First-principles data

crystal  space group  case  functional  remark  result
gaseous SnF2Br2  -  name: dibromodifluorotin  ωB97X-D3(BJ)  -  zero-point energy 0.159 eV; lowest harmonic wavenumber 70 cm-1; highest harmonic wavenumber 664 cm-1
In-Ga-O in the amorphous phase (In:Ga at. ratio 3:1)  -  O atom (bonded to 1 In and 2 Ga; 3.07 Å from the defect) at interstitial H (charge -1; as a hydroxyl; nearest metals In at 2.7 Å, In at 2.7 Å, In at 2.7 Å, Ga at 2.8 Å and In at 3.2 Å)  DFT-r2SCAN  such values missed their lab check; a learned potential made the glass; metals trap two of the electrons, and in HSE06 such forms are almost never as stable as charge +1; includes a lasting rearrangement of the glass  quadrupole coupling C_Q of ¹⁷O 5.00 MHz; field-gradient asymmetry η 0.18
SiO2 (amorphous, Si-CH3 coverage 4.1 nm⁻²)  -  etch step (*O)2Si(CH3)2 + HF(g) + HF(g) → (*O)2SiF(CH3) + CH4(g) + HF(g) (HF replacing CH3, with a second HF as the proton's relay), at the Si that starts bonded to O at 1.64, O at 1.65, C at 1.84 and C at 1.85 Å, whose 1.85 Å bond breaks, 1.45 nm² cell  r2SCAN+rVV10  one patch of a glass that a learned potential made; one site of one small amorphous model  highest occupied level of the slab (before the step, relative to vacuum) -7.25 eV; lowest unoccupied level of the slab (before the step, relative to vacuum) -1.11 eV; change in the cell's outward dipole (at the transition state, from the surface before the step) -0.47 e Å
reaction Ti(C6H6)* → Ti(cyclo[CCHCHCHCHCH])* + H* on Si-terminated C54-TiSi2(111)  -  -  optB88-vdW//rev-vdW-DF2  this method puts whole depositions too far uphill  reaction energy (each species adsorbed separately) 0.52 eV
Al on Ta's site in amorphous Ta39Al14N47  -  mean over sites  DFT-r2SCAN  a learned potential made the glass  Bader charge of Al 2.12 e; Bader volume of Al 5.8 Å³; magnetic moment of Al 0.0 μB; distance from Al to its nearest atom 1.96 Å
In-Zn-O in the amorphous phase (In:Zn at. ratio 1:1)  -  nearest metal to an H on metal at an O vacancy holding one H (charge +1)  LAK ΔSCF on r2SCAN geometries  not checked against measurements; a learned potential made the glass; some sites include a lasting rearrangement of the glass  scatter (1σ) of the core-level In 3d binding-energy shift (over 6 sites where that is In) 0.28 eV; scatter (1σ) of the core-level Zn 2p binding-energy shift (over 6 sites where that is Zn) 0.12 eV
Pd3In  Pm-3m  -  DFT-HSE06  not checked against measurements  ballistic conductance per area (across the (001) plane) 0.664 ×10¹⁵ S/m²; ballistic conductance per area (across the (110) plane) 0.673 ×10¹⁵ S/m²; ballistic conductance per area (across the (111) plane) 0.667 ×10¹⁵ S/m²; ballistic conductance per area (mean over all planes) 0.664 ×10¹⁵ S/m²
solid Er(iPr-guan)3  -  molecular crystal, space group P-1, 2 formula units per primitive cell  r2SCAN+rVV10//rev-vdW-DF2  the same calculation in rev-vdW-DF2 missed its lab check on differences between like compounds  static sublimation energy (no vibrations) 159.3 kJ/mol; sublimation enthalpy at 298 K (estimated as the static energy minus 2RT) 154.3 kJ/mol
reaction Mo(C6H6)2(g) + 6 O2(g) → Mo(s) + C6H6(g) + 6 CO2(g) + 3 H2(g)  -  -  rev-vdW-DF2  this method missed its lab check, putting depositions too far uphill  electronic reaction energy -25.06 eV; reaction free energy with each gas at 1 bar (200 °C) -27.14 eV; reaction free energy with each gas at 1 bar (300 °C) -27.50 eV; reaction free energy with each gas at 1 bar (400 °C) -27.87 eV
the reaction WO2I* → WOI* + O* on Si-terminated tetragonal WSi2(112)  -  -  harmonic transition-state theory on optB88-vdW//rev-vdW-DF2  the same calculation in rev-vdW-DF2 missed its lab check on barriers; the surface itself rearranges; the saddle has no imaginary mode on a rigid slab  log10 of the backward rate constant in s⁻¹ (300 °C, per site at unit coverages) 3.2
transition state of the gas-phase ligand metathesis of SnCl4 with Zn(C2H5)2 yielding Sn(C2H5)Cl3 and Zn(C2H5)Cl  -  singlet path  ωB97X-D3(BJ)  -  magnitude of the imaginary frequency 80 cm-1; Cl-Zn distance (additional bond between the two reactants) 2.88 Å; Cl-Zn Mayer bond order (additional bond between the two reactants) 0.13; total Hirshfeld charge on the first reactant's atoms -0.03 e
Ca/Ti co-substituted wurtzite AlN with cation-site fractions of 16.7% Ca and 16.7% Ti  -  (0001) film at +1% biaxial strain, one quasi-random Al32Ca8Ti8N48 cell  r2SCAN+rVV10  -  mean Born effective charge of N (perpendicular to c) -2.71 e; mean Born effective charge of N (along c) -2.84 e
Mo on Ta's site in amorphous Ta50N32O18  -  mean over sites  RPBE on r2SCAN geometries  not checked against measurements; a learned potential made the glass  substitution energy (against bulk Mo and bulk Ta) 0.65 eV
gaseous HfCl4  -  name: hafnium tetrachloride  ωB97X-D3(BJ)  -  zero-point energy 0.131 eV; lowest harmonic wavenumber 99 cm-1; highest harmonic wavenumber 406 cm-1
the third intermediate in the aqueous cleavage of the Si-O bond of SiF3-OSiH3 (a cluster model of SiO2) by F⁻ with NH4⁺  -  3 further explicit waters, etchant at 1 mol/L, its parts already together, associative path; at this point: adduct  ωB97M-V/SMD//B3LYP-D4  -  Si-O Wiberg bond order (bond to the leaving group) 0.35; intrinsic atomic orbital charge on the central Si 1.97 e; intrinsic atomic orbital charge on the leaving O -0.84 e
HfSi  Pnma  (110) surface, outer planes as cut: Hf/Hf/Si/Si at depths of 0.0/0.5/0.9/1.2 Å, axes: 6.9 × 3.8 × 5.2 Å  rev-vdW-DF2  not checked against measurements  surface energy (at mid-range chemical potentials) 2.51 J/m²; surface energy (Si-poor limit) 2.36 J/m²; surface energy (Si-rich limit) 2.66 J/m²
OH-terminated amorphous HfO2 (6.7 OH nm⁻²)  -  HfCl4 adsorbed on a full inhibitor layer of ethanethiol (bound by EtSH + OH* → C2H5S* + H2O; 3.3 per nm²), less one molecule per cell,, 1.19 nm² cell  rev-vdW-DF2//r2SCAN+rVV10  not checked against measurements; includes a rearrangement of the surface; one patch of a glass that a learned potential made  molecular adsorption energy (negative if bound) -1.67 eV
amorphous multicomponent oxide with In, Ga and Zn cations in a mole ratio of 10:1:1  -  O atom (of a hydroxyl; neighbours Zn at 2.08 Å (which has 4 O), In at 2.18 Å (5 O), In at 2.35 Å (6 O); H at 0.985 Å; 0.99 Å from the defect) at interstitial H (charge +1; as a hydroxyl; nearest metals In at 2.5 Å, In at 2.7 Å, Zn at 2.7 Å, In at 2.9 Å and In at 3.1 Å), 1 eV broadening, energy scale calibrated to ZnO's measured peak  r2SCAN with a full core hole  not checked against measurements; a learned potential made the glass  peak cross-section of the O K-edge absorption (1st of 2 peaks) 1.63 Mb; peak cross-section of the O K-edge absorption (2nd of 2 peaks) 0.68 Mb
GeP3  R-3m  r2SCAN structure  HSE06 + Boltzmann transport with a constant mean free path  the same calculation in r2SCAN missed its lab check  ordinary weak-field Hall coefficient at 295 K (negative if electron-like) (field along a) -2.26 ×10⁻¹⁰ m³/C; ordinary weak-field Hall coefficient at 295 K (negative if electron-like) (field along c) -2.28 ×10⁻¹⁰ m³/C; ordinary weak-field Hall coefficient at 295 K (negative if electron-like) (averaged over directions) -2.26 ×10⁻¹⁰ m³/C
an O vacancy near the interface of amorphous HfO2 on amorphous InGaZnO4  -  4.1 Å into the amorphous InGaZnO4 from interface 2, at a site bonded to 1 Ga + 3 In  HISS  one site in one model; shallow levels aren't counted; the defect moves or rebonds away from this site; a nearby site is lower; a lower state of another sort isn't counted; a lower structure may be missing  stable charge across the gap of amorphous InGaZnO4 2 e
SiH4 adsorbed on bare tetragonal SrTiO3(001) with SrO termination  -  coverage 0.83 per nm², intact  r2SCAN+rVV10  the real surface's reconstruction is left out  deformation energy of the surface 0.68 eV; deformation energy of the adsorbate 2.48 eV; interaction energy of the deformed adsorbate and surface -4.48 eV; nonlocal dispersion term of the adsorption energy -0.17 eV; zero-point energy change on adsorption 0.05 eV; highest harmonic wavenumber of the adsorbate 2071 cm-1
In-Ga-O in the amorphous phase (In:Ga at. ratio 1:1)  -  O atom (neighbours Ga at 1.86 Å (which has 5 O), In at 2.05 Å (5 O), In at 2.24 Å (6 O)), defect-free, quenched sample 3, 1 eV broadening, energy scale calibrated to ZnO's measured peak  r2SCAN with a full core hole  not checked against measurements; a learned potential made the glass  peak cross-section of the O K-edge absorption (1st of 4 peaks) 0.81 Mb; peak cross-section of the O K-edge absorption (2nd of 4 peaks) 0.92 Mb; peak cross-section of the O K-edge absorption (3rd of 4 peaks) 0.93 Mb; peak cross-section of the O K-edge absorption (4th of 4 peaks) 0.44 Mb
Cu2ZnGeTe4  I-42m  r2SCAN structure  r2SCAN + Boltzmann transport with a constant mean free path  not checked against measurements; without dispersion, so weakly bound layers or chains may lie too far apart; its Fermi surface is small, so slight doping could change this greatly; it has a gap, or nearly one, in some functional, so may be no metal  transverse orbital magnetoresistance Δρ/ρ (averaged over three axes, with field times mean free path at 100 T nm) 7.4 %; transverse orbital magnetoresistance Δρ/ρ (averaged over three axes, with field times mean free path at 1000 T nm) 290 %; longitudinal orbital magnetoresistance Δρ/ρ (averaged over three axes, with field times mean free path at 100 T nm) 2.9 %; longitudinal orbital magnetoresistance Δρ/ρ (averaged over three axes, with field times mean free path at 1000 T nm) 19 %
ZnInGaO4  R3m  point defect N_{O}, on the 3a site with 3 Ga neighbours at a mean 1.91 Å  DFT-r2SCAN  -  Bader charge of the N atom (defect charge +1) -1.24 e; Bader charge of the N atom (defect charge 0) -1.26 e; Bader charge of the N atom (defect charge -1) -1.68 e
β-Si3N4  -  Al_{Si}-O_{i} associate, charge 0, spin 1/2, about C1 symmetry, nucleus: Al with 4 N at 1.80 to 1.99 Å and 1 O at 1.99 Å, part of the defect, 1.99 Å from the atom with the most spin  DFT-HSE06  -  quadrupole coupling eQVzz/h of ²⁷Al 17.7 MHz; field-gradient asymmetry η 0.26; net spin on the atom (in its Voronoi cell) -0.004 electrons; net s spin on the atom (in its PAW sphere) -0.002 electrons; net p spin on the atom (in its PAW sphere) -0.005 electrons
aqueous half-reaction [Fe(NH2OH)(H2O)5]³⁺ + e⁻ ⇌ [Fe(NH2OH)(H2O)5]²⁺  -  ligand, in any protonation state: hydroxylamine  PBE0-D3(BJ)/SMD//B3LYP-D4 with no outer waters and a literature proton hydration energy  the same calculation in ωB97M-V/SMD missed its lab check; the method's mean absolute error on like measurements is 0.38 V  standard reduction potential vs SHE 1.26 V
gas-phase reaction Al(CH3CH(CH3)O)(C2H5)2 → Al(CH3CH(CH3)O)(C2H5)(CH2) + CH3  -  -  a collision-limit estimate on PBE0-D3(BJ) with Lindemann falloff  not checked against measurements  log10 of an upper bound on the rate constant in s⁻¹ (300 °C, in 100 Pa of N2) -11.8
wurtzite GaN with Sc on 16.7% of the cation sites  -  (0001) film at -2% biaxial strain, one quasi-random Ga40Sc8N48 cell, uniform polarization reversal through the layered hexagonal structure  DFT-r2SCAN  the same calculation in r2SCAN+rVV10 missed its lab check; real films switch at far lower fields  intrinsic coercive field from the path's steepest slope (forward) 44.3 MV/cm; intrinsic coercive field from the path's steepest slope (backward) 43.9 MV/cm
V_O defect in the interface region of a-HfO2 on a-InGa3Zn2O8  -  5.8 Å into the amorphous HfO2 from interface 1, total charge +1, reaction: H in the O vacancy → the vacancy + H on a nearby anion  DFT-HSE06  one path at one site in one model; may include a change elsewhere in the stack; not checked against measurements  forward barrier 2.62 eV
wurtzite AlN with Mg and Hf substituting for 12.5% and 12.5% of all cations, respectively, and occupying entire [0001] cation columns  -  stress-free, Al36Mg6Hf6N48 cell  DFT-HSE06  -  static permittivity perpendicular to c (at fixed strain) 8.39; static permittivity along c (at fixed strain) 11.88
wurtzite GaN  P63mc  point defect Li_{Ga}, net spin 1 μB at charge -1 and 0 μB at charge -2  DFT-r2SCAN  this method missed its lab check  transition level above valence band (-1/-2) 0.72 eV; transition level below conduction band (-1/-2) 1.65 eV
interstitial H near the interface of Al2O3 on As-terminated In0.5Ga0.5As(001)  -  1.3 Å into the In0.5Ga0.5As from interface 2, the lower As-terminated (001) face of In0.5Ga0.5As against Al2O3, bonded to 1 As at charge +1, bonded to 1 As at charge -1  DFT-r2SCAN  one site in one model; shallow levels aren't counted  stable charge across the gap of In0.5Ga0.5As 1 e